an O vacancy with added F near the interface of monoclinic HfO2(001) on amorphous SiO2, 0.6 Å into the amorphous SiO2 from interface 1 by r²SCAN (remark: one site in one model; a metastable level in HSE06; the same calculation in HSE06 missed its lab check) → height of the +1/0 charge-state transition level above the valence band maximum of monoclinic HfO2 4.51 eV